| compound | case | theory | remark | result |
|---|---|---|---|---|
| adsorbed H<sub>2</sub>S on β-Si<sub>3</sub>N<sub>4</sub>(0001) with surface densities of 6.0 nm⁻² NH<sub>2</sub> and 6.0 nm⁻² NH | associative (non-dissociative) adsorption at 0.67 nm⁻² | CCSD(T)-corrected RPA+rSE//r2SCAN+rVV10 | not checked against measurements | adsorption energy (negative if bound) -0.25 eV |
| atomic Cl adsorbed on Ru(0001) precovered with 6.9 Cl per nm² | 1.02 nm² cell | optB88-vdW//rev-vdW-DF2 | the same calculation in rev-vdW-DF2 missed its lab check on clean surfaces | adsorption energy (negative if bound) -2.83 eV; change in adsorption energy from the clean surface (positive if weaker) 1.11 eV |
| AlMe2(OiPr) adsorbed on bare α-quartz SiO2(0001), closed by siloxane bridges | associative (non-dissociative) adsorption at 0.70 nm⁻² | rev-vdW-DF2//r2SCAN+rVV10 | not checked against measurements; counts from the monomer, though the vapour can be largely dimers | adsorption energy (negative if bound) -0.88 eV |
| ScBr<sub>3</sub> on the Sc/Si-terminated ScSi(010) surface (c < a < b setting) | - | optB88-vdW//rev-vdW-DF2 | the same calculation in rev-vdW-DF2 missed its lab check; the program warned about an electronic state | adsorption energy (negative if bound) -4.17 eV; formation energy (against Sc(s), HBr(g) and H2(g)) -8.75 eV |
| BMe3 adsorbed on Si0.5Ge0.5(100)-(2×1), with one H on each dimer atom | coverage 0.82 per nm², intact | HSE06-D3//r2SCAN+rVV10 | not checked against measurements; one random arrangement of the alloy | adsorption energy (negative if bound) -0.38 eV |
| MeSO3H adsorbed on bare β-Mo2N(001) | associative (non-dissociative) adsorption at 0.69 nm⁻² | r2SCAN+rVV10 | this method missed its lab check; the surface is metastable, as it has a lower form; at best metastable, as a reacted form is lower in r2SCAN+rVV10 | adsorption energy (negative if bound) -1.48 eV |
| Mo(NMe2)4 adsorbed on Si(100)-(2×1), with one Cl on each dimer atom | coverage 0.85 per nm², intact | HSE06-D3//r2SCAN+rVV10 | not checked against measurements; the program warned about an electronic state; the gap nearly closes, so it's sensitive to the cell and method | adsorption energy (negative if bound) -0.87 eV |
| HCl adsorbed on Ni/Si-terminated NiSi(111) precovered with 6.9 Cl per nm² | 1.16 nm² cell | RPBE//rev-vdW-DF2 | the same calculation in rev-vdW-DF2 missed its lab check on clean surfaces | adsorption energy (negative if bound) 0.12 eV; change in adsorption energy from the clean surface (positive if weaker) 0.08 eV |
| SiF4 adsorbed on amorphous Al2O3 with 7.2 F per nm² | coverage 0.90 per nm², intact | ωB97M-V//r2SCAN+rVV10 | not checked against measurements; one small patch, and a learned potential made the glass; the surface is metastable, as it has a lower form; at best metastable, as a reacted form is lower in r2SCAN+rVV10; a bond of the surface opens | adsorption energy (negative if bound) -1.07 eV |
| trimethylaluminum (TMA) adsorbed on clean GaN(10-10) | associative (non-dissociative) adsorption at 1.01 nm⁻² | RPA+rSE@PBEsol//r2SCAN+rVV10 | not checked against measurements; partly dissociated, with a bond stretched by over 18%; counts from the monomer, though the vapour can be largely dimers; at best metastable, as a reacted form is lower in r2SCAN+rVV10 | adsorption energy (negative if bound) -2.27 eV |
| chlorine atom bound to the bare copper(110) surface | coverage of 0.93 nm⁻² | vdW-DF2 | the same calculation in r2SCAN+rVV10 missed its lab check | adsorption energy (negative if bound) -3.23 eV; adsorption energy (against half a free Cl2 molecule) -2.09 eV |
| HCN adsorbed on Al-terminated γ-TiAl(110) | - | RPBE//rev-vdW-DF2 | the same calculation in rev-vdW-DF2 missed its lab check | adsorption energy (negative if bound) -1.65 eV; formation energy (against CH4(g), NH3(g) and H2(g)) 1.55 eV |
| 1,3-dimethylimidazol-2-ylidene adsorbed on bare α-MoO3(010) | coverage 0.77 per nm², intact | r2SCAN+rVV10 | - | adsorption energy (negative if bound) -2.71 eV |
| CH<sub>2</sub>CHOH/W(110) | - | optB88-vdW//rev-vdW-DF2 | the same calculation in rev-vdW-DF2 missed its lab check | adsorption energy (negative if bound) -1.86 eV; formation energy (against CH4(g), H2O(g) and H2(g)) 1.05 eV |
| atomic F adsorbed on bare tetragonal SrTiO3(001), SrO-ended | coverage 0.83 per nm² | r2SCAN+rVV10 | not checked against measurements; the real surface's reconstruction is left out | adsorption energy (negative if bound) -3.26 eV; adsorption energy (against half a free F2 molecule) -2.39 eV |
| HBr/C54-TiSi<sub>2</sub>(111) (Si-terminated, Si precoverage 18.4 nm⁻²) | lateral cell area: 1.36 nm² | rev-vdW-DF2 | this method missed its lab check on clean surfaces; the surface itself rearranges; the layer rearranges into a lower form than its reference; an adsorbed state may be short-lived; the layer is metastable | adsorption energy (negative if bound) -0.89 eV; change in adsorption energy from the clean surface (positive if weaker) -0.63 eV |
| F* on GaAs(110) (1 OH per top-layer Ga, 1 H per top-layer As) | coverage of 0.74 nm⁻² | RPBE-D3//r2SCAN+rVV10 | not checked against measurements; a self-trapped state could be lower; the gap nearly closes, so it's sensitive to the cell and method; the surface is metastable, as it has a lower form; at best metastable, as a reacted form is lower in r2SCAN+rVV10; a bond of the surface opens | adsorption energy (negative if bound) -3.13 eV; adsorption energy (against half a free F2 molecule) -2.15 eV |
| trisilylamine adsorbed on a free sheet of graphene | associative (non-dissociative) adsorption at 0.77 nm⁻² | rev-vdW-DF2//r2SCAN+rVV10 | not checked against measurements | adsorption energy (negative if bound) -0.52 eV |
| PhSH adsorbed on bare monoclinic WO3(001) | associative (non-dissociative) adsorption at 0.92 nm⁻² | HSE06-D3//r2SCAN+rVV10 | not checked against measurements | adsorption energy (negative if bound) -1.20 eV |
| C<sub>2</sub>H<sub>6</sub>/Cu<sub>2</sub>O(111), clean surface | associative (non-dissociative) adsorption at 0.81 nm⁻² | rev-vdW-DF2//r2SCAN+rVV10 | - | adsorption energy (negative if bound) -0.34 eV |
| AlI<sub>3</sub>/Mo(111) | - | RPBE//rev-vdW-DF2 | the same calculation in rev-vdW-DF2 missed its lab check | adsorption energy (negative if bound) -3.38 eV; formation energy (against Al(s), HI(g) and H2(g)) -6.05 eV |
| NH<sub>2</sub> adsorbed on monolayer WS<sub>2</sub> (freestanding) | associative (non-dissociative) adsorption at 0.72 nm⁻² | RPBE-D3//r2SCAN+rVV10 | not checked against measurements | adsorption energy (negative if bound) -0.19 eV |
| atomic Cl adsorbed on Al-terminated θ-CuAl2(001) precovered with 15.7 Al per nm² | lateral cell area: 1.46 nm² | rev-vdW-DF2 | this method missed its lab check on clean surfaces; the surface itself rearranges | adsorption energy (negative if bound) -3.87 eV; change in adsorption energy from the clean surface (positive if weaker) 0.03 eV |
| Rh(Me-amd)(CO)2 adsorbed on Al/Rh-terminated RhAl(110) | Me-amd: N,N'-dimethylacetamidinate | RPBE//rev-vdW-DF2 | the same calculation in rev-vdW-DF2 missed its lab check | adsorption energy (negative if bound) -1.01 eV; formation energy (against Rh(s), CH4(g), NH3(g), H2O(g) and H2(g)) 8.81 eV |